Simulation summary

Crystal & Case & Theory & Remark & Result \\
\hline
adsorbed cyclo-CH$_{2}$CH$_{2}$CH$_{2}$CH$_{2}$CH$_{2}$CH$_{2}$ on the (111) surface of platinum & - & r2SCAN+rVV10//rev-vdW-DF2 & the same calculation in rev-vdW-DF2 missed its lab check on binding energies & adsorption free energy in the harmonic approximation at 200 °C and 10 Pa 0.14 eV; adsorption free energy in the harmonic approximation at 300 °C and 10 Pa 0.37 eV; adsorption free energy in the harmonic approximation at 400 °C and 10 Pa 0.60 eV \\
cuprite (Cu$_{2}$O) & hydrogen at an interstitial site, overall spin moment 1 μB when the defect charge is 0, 0 μB when it is -1, metastable arrangement when it is 0 & r²SCAN & such values missed their lab check & E$_{rel}$ (q = 0, from the q = -1 geometry) 0.11 eV; E$_{rel}$ (q = -1, from the q = 0 geometry) 0.11 eV \\